First-principles data

HSE06 run on CoCu2InSe4 (I-42m) finished: N(E) within ~0.2 eV of E_F = 0.262 states/eV per atom, electron spin polarization in an energy window around E_F = 95.90 %, maximum spin magnetic moment on a single atom = 2.526 μ_B
AM05 run on CoRh2Pd (I-4m2) finished: N(E) within ~0.2 eV of E_F = 1.707 states/eV per atom, average Fermi velocity = 2.427 10⁵ m/s, electron spin polarization in an energy window around E_F = -15.64 %, maximum spin magnetic moment on a single atom = 1.942 μ_B
WC run on YNiP2 (I-4m2) finished: N(E) within ~0.2 eV of E_F = 0.318 states/eV per atom, average Fermi velocity = 6.029 10⁵ m/s
OFR2 run on Y2Pt2Zn (Immm) finished: N(E) within ~0.2 eV of E_F = 0.666 states/eV per atom